Within PBEsol, Ba3ZrTi2O9 (P4/mmm) (+1.5% biaxial strain in the (100) plane) is found to have an electron effective mass of 0.64 mₑ.
Within PBE, MgGeO2 (P4/nmm) (remark: doubtful: it includes the strain energy of another functional's geometry) is found to have a heat of formation of -1.51 eV atom⁻¹.
NiCuAl (P3m1) was studied in PBEsol, where its lowest q = 0 optical phonon frequency ν_opt (minus sign if imaginary) equals 111.2 cm-1.
Within PBE, α-quartz germania (P3221) (-0.75% biaxial strain in the (11-20) plane) (remark: doubtful) is found to have an orientationally averaged effective hole mass (harmonic average) of 4.325 mₑ.
Within PET-MAD-S 1.6 (machine-learned potential), Ag2FBr (R-3m) is found to have a lowest q = 0 optical phonon frequency ν_opt (minus sign if imaginary) of 63.11 cm-1.
Within PBE, ordered NiSi0.25Ge0.75 (Cm) (-2.4% uniaxial strain along [100]) is found to have a calculated bandgap of 0.00 eV.
Within PBE, Sr2TiNbO6 (P4/mmm) is found to have a DOS near EF (about ±0.2 eV) of 0.206 states/eV per atom.
Within PBE, Zn2HfSnN4 (Pc) (-0.75% uniaxial strain along [010]) is found to have a ΔE vs. the undeformed cell of 0.392 meV/atom and a tension-positive uniaxial stress of -1.162 GPa.
Within optB88-vdW, a sheet of PbS (on the lattice of PbSe) is found to have a CBM depth below vacuum of 3.16 eV.
AlB5N6 (P-62m) (at 0.5 GPa) was studied in GFN1-xTB (tight binding), where its calculated minimum direct band gap equals 2.253 eV.
LaRu4Sb12 (Im-3) was studied in PBE, where its volume per atom equals 24.3 Å³ per atom.
manganese aluminum (Pm-3m) (on the lattice of MnPt) was studied in PBEsol (remark: without LO-TO splitting), where its highest Γ-point phonon frequency equals 262 cm-1.